{"compound": "Al6PAs5", "space_group": "C2", "method": "vdW-DF-cx", "CBM effective mass [m0]": 0.30}
{"compound": "MoSeTe", "space_group": "P6_3mc, hexagonal", "system": "2D sheet, 1 monolayer", "method": "HSE06", "CBM effective mass [m0]": 0.56}
{"compound": "CuI", "space_group": "P-3m1", "system": "sheet, 3 layers", "method": "HISS+SOC", "CBM effective mass [m0]": 0.29}
{"compound": "BeZn3SeTe3", "space_group": "Cm, monoclinic", "method": "HSE06", "CBM effective mass [m0]": 0.19}
{"compound": "Al5P4Sb", "space_group": "I-4", "method": "HISS+SOC", "remark": "doubtful", "CBM effective mass [m0]": 0.31}
{"compound": "Bi2Te3", "space_group": "R3m", "method": "r2SCAN+D4", "CBM effective mass [m0]": 0.12, "experiment": "Bi2Te3 (tetradymite, R-3m): electron mass = 0.58 m_e (density-of-states)"}
{"compound": "LaAuO3", "space_group": "P2_1/m, monoclinic", "method": "r2SCAN", "remark": "doubtful", "CBM effective mass [m0]": 2.08}
{"compound": "ordered Mg0.5Zn1.5GaPN4", "space_group": "P1, triclinic", "method": "r2SCAN", "CBM effective mass [m0]": 0.30}
{"compound": "ordered Mg0.4Zn0.6S0.2Se0.8", "space_group": "Imm2, orthorhombic", "method": "r2SCAN+D3(BJ)", "CBM effective mass [m0]": 0.18}
{"compound": "CsGeSbBr6", "space_group": "P312, trigonal", "method": "PBEsol", "CBM effective mass [m0]": 0.62}
{"compound": "RbCdInI4Br2", "space_group": "C2", "method": "PBEsol", "CBM effective mass [m0]": 0.51}
{"compound": "RbCdInIBr5", "space_group": "P1, triclinic", "method": "HSE06", "CBM effective mass [m0]": 0.55}